* HfO₄Sn in #129: PBEsol formation energy -2.6 eV/atom
* AuGa3As2Se2 in P-4m2: SCAN (remark: doubtful: it includes the strain energy of another functional's geometry) formation energy -0.3 eV/atom
* As₃GaIn₃N in #160, pressurized to 2 GPa: r2SCAN change in volume -2.944 %
* CaTaNO2 in I4/mcm: WC formation energy -2.5 eV/atom
* Al₃CuNiPdZr₃ in #174, +1.5% (112̄0) biaxial strain: HSE06 volume 17 Å³/atom
* AgPdZr in #107: PBEsol formation energy -0.5 eV/atom
* CrRu₂Y₂ in #71: MACE-MPA-0 (machine-learned potential) (remark: doubtful: it relaxed to a cell whose proportions differ from the given one's by over 8%) shear modulus (Hill average) 33.24 GPa, Young's modulus (Hill average) 88.81 GPa, Poisson's ratio (Hill average) 0.336, longitudinal speed of sound in a polycrystal 4.340 km/s, transverse speed of sound in a polycrystal 2.158 km/s, elastic Debye temperature 265.2 K
* Bi₄SiTe₇ in #164, pressurized to 4 GPa: HSE06 calculated band gap 0.6 eV
* Co₃CuNi₃ in #8: PBEsol density of states within about 0.2 eV of the Fermi level 1.055 states/eV per atom, spin polarisation near the Fermi level -69.68 %, largest spin moment on one atom 1.688 μB
* Ba2Ni4In3Ga in P-4m2, on the lattice of Ba2Pt4In3Ga: LDA (remark: doubtful) density of states within about 0.2 eV of the Fermi level 0.838 states/eV per atom
* C6H8N2O2Se in P21/c: vdW-DF-C09 (remark: doubtful) hole mass (harmonic mean over directions) 4.251 m_e
* Ti2Sn3S6Se4 in P3m1: rev-vdW-DF2 formation energy -0.8 eV/atom